Simulation summary

At the optB88-vdW//rev-vdW-DF2 level, cleavage of chlorine from surface-bound SiClCH3, with SiCH3 and Cl both staying adsorbed, on CoSi2(111) terminated by silicon (remark: the same calculation in rev-vdW-DF2 missed its lab check) shows a forward activation barrier from the adsorbed reactant of 0.72 eV. According to r2SCAN+rVV10//rev-vdW-DF2, the elementary step CH<sub>3</sub>C* → CH<sub>3</sub>* + C* on CoSi(100) with mixed Co/Si termination (remark: the same calculation in rev-vdW-DF2 missed its lab check; the slab's lower magnetic state isn't used) has a forward activation barrier from the adsorbed reactant of 2.22 eV.